Crystal & Symmetry & System & Theory & Remark & Result \\
\hline
bare (110)-oriented molybdenum surface & - & C atom (bonded to 3 H and Al; one of 2 alike) of intact adsorbed AlMe2Cl, 0.89 nm⁻² coverage & PBEsol ΔSCF on r²SCAN+rVV10 geometries & not checked against measurements; at best metastable, as a reacted form is lower & C 1s CLS (reference: C bonded to 3 H and Al in AlMe2Cl gas, WF of the adsorbate-free surface added) -1.71 eV \\
Ru(0001) with a quarter monolayer of atomic oxygen adsorbed at hcp hollows in a (2×2) arrangement & - & C atom (in C7H9Ru; bonded to 3 C and Ru) of the adsorbed product of the step Ru(EtCp)2 → Ru(EtCp)* + EtCp*, 0.99 nm⁻² coverage & r²SCAN ΔSCF on r²SCAN+rVV10 geometries & not checked against measurements; the product may have lower forms & core-level C 1s binding-energy shift (relative to C bonded to 3 C and Ru in gaseous Ru(EtCp)2, after adding the adsorbate-free surface's work function) 0.16 eV; initial-state part of the C 1s shift (relative to C bonded to 3 C and Ru in gaseous Ru(EtCp)2, after adding the adsorbate-free surface's work function) 2.24 eV; final-state (screening) part of the C 1s shift (relative to C bonded to 3 C and Ru in gaseous Ru(EtCp)2, after adding the adsorbate-free surface's work function) -2.08 eV \\
bare cubic TaN(100), distorted & - & C atom (in C3H9Si; bonded to 3 H and Si; one of 3 alike) of reacted SiHMe3 (split into C3H9Si (on N) and H (on Ta)), coverage 0.65 per nm² & r²SCAN ΔSCF on r²SCAN+rVV10 geometries & not checked against measurements; the thin slab distorts; the surface is metastable, as it has a lower form; the slab is probably too thin, so it may be 0.4 eV off; other products may be lower & core-level C 1s binding-energy shift (relative to C bonded to 3 H and Si in gaseous SiHMe3, after adding the adsorbate-free surface's work function) -1.56 eV; initial-state part of the C 1s shift (relative to C bonded to 3 H and Si in gaseous SiHMe3, after adding the adsorbate-free surface's work function) 0.45 eV; final-state (screening) part of the C 1s shift (relative to C bonded to 3 H and Si in gaseous SiHMe3, after adding the adsorbate-free surface's work function) -2.01 eV \\
pristine (0001) facet of α-phase Al2O3 & - & C atom (bonded to H, C and S; C-C 1.39 Å, C-S 1.70 Å) of intact adsorbed thiophene, 0.73 nm⁻² coverage & HSE06 ΔSCF on r²SCAN+rVV10 geometries & not checked against measurements & core-level C 1s binding-energy shift (relative to C bonded to H, C and S in gaseous thiophene) 0.31 eV \\
bare NiSi(010), in the setting Pnma, whose b is the shortest axis & - & C atom (bonded to N and 2 C) of intact adsorbed aniline, coverage 0.89 per nm² & RPBE ΔSCF on r²SCAN+rVV10 geometries & not checked against measurements; the thin slab distorts; the surface is metastable, as it has a lower form & core-level C 1s binding-energy shift (relative to C bonded to N and 2 C in gaseous aniline, after adding the adsorbate-free surface's work function) -1.13 eV \\
bare Cu(111) & - & C atom (bonded to 3 H and C) of intact adsorbed BuSH, coverage 1.14 per nm² & r²SCAN ΔSCF on r²SCAN+rVV10 geometries & not checked against measurements; the hole is probably overscreened in this small cell & core-level C 1s binding-energy shift (relative to C bonded to 3 H and C in gaseous BuSH, after adding the adsorbate-free surface's work function) -0.96 eV; final-state (screening) part of the C 1s shift (relative to C bonded to 3 H and C in gaseous BuSH, after adding the adsorbate-free surface's work function) -1.81 eV \\
(100)-oriented Si0.5Ge0.5 in the 2×1 dimer reconstruction with one chemisorbed H at every dimer atom & - & C atom (bonded to 3 H and N; one of 2 alike) of intact adsorbed 1,3-dimethylimidazol-2-ylidene, 0.82 nm⁻² coverage & HSE06 ΔSCF on r²SCAN+rVV10 geometries & not checked against measurements; one random arrangement of the alloy; at best metastable, as a reacted form is lower; a bond of the surface opens & core-level C 1s binding-energy shift (relative to C bonded to 3 H and N in gaseous IMe) -0.07 eV \\
(101) surface of α-cristobalite SiO2 with a single-silanol density of 4.9 nm⁻² & - & C atom (bonded to 3 H and C; one of 2 alike) of intact adsorbed AlMe2(OiPr), 0.61 nm⁻² coverage & HSE06 ΔSCF on r²SCAN+rVV10 geometries & not checked against measurements & C 1s binding energy shift relative to C bonded to 3 H and C in gas-phase AlMe2(OiPr) -0.24 eV \\
H/Si(100)-(2×1) (1 ML, one H per dimer atom) & - & C atom (in C2HF3O2; bonded to 3 F and C) of reacted CF3COOH (inserted into a surface Si-Si bond), 0.85 nm⁻² coverage & r²SCAN ΔSCF on r²SCAN+rVV10 geometries & not checked against measurements; other products may be lower; less sure, as electrons probably drifted into a level that the hole pulls down & C 1s core-level shift with respect to C bound to 3 F and another C in gaseous CF3COOH -2.35 eV; final-state contribution to the C 1s core-level shift relative to C bonded to 3 F and C in gas-phase CF3COOH -1.82 eV \\
bare (-111) surface of monoclinic HfO2 & - & C atom (bonded to 3 H and N; C-N 1.46 Å) of intact adsorbed Hf(NMe2)4, 0.76 nm⁻² coverage & HSE06 ΔSCF on r²SCAN+rVV10 geometries & not checked against measurements & C 1s core-electron binding energy shift (ΔCEBE) relative to C coordinated by 3 H and one N in the free TDMAH molecule -0.12 eV \\
4H-SiC & P63mc & nearest-neighbor C_Si–O_C pair, 4H polytype, charge +2, on the Si site with 4 C at 1.88 to 1.89 Å and the C site with 4 Si at 1.88 to 1.90 Å, atom: C with 3 C at 1.52 to 1.53 Å, part of the defect & r²SCAN ΔSCF & such values missed their lab check; less sure, as charge may have moved towards the hole & ΔE_B(C 1s) relative to the perfect-crystal C site average 4.00 eV; screening contribution to the C 1s binding-energy shift vs. the carbon site average in the pristine crystal -0.63 eV \\
clean Si-Co-Si trilayer-terminated CoSi2(111) & - & C atom (in C3H5O; bonded to 3 H and C) of reacted EtCOOH (split into C3H5O (on Co and Si) and OH (on Si)), 0.91 nm⁻² coverage & RPBE ΔSCF on r²SCAN+rVV10 geometries & not checked against measurements; other products may be lower & ΔE_B(C 1s) relative to C bonded to 3 H and C in C2H5COOH(g), after adding the adsorbate-free surface's work function Φ -1.35 eV \\